Simulation summary

Compound & Symmetry & Case & Method & Formation energy ΔEf with the Fermi level at the center of the bandgap [eV] \\
\hline
trigonal Ba3 N8 O6 P6 & P-3, No. 147 & sulfur on the nitrogen site (S_N), 6g site (0.02, 0.33, 0.4), chemical potentials set by the decomposition products & r²SCAN with HSE06 band edges & 3.38 \\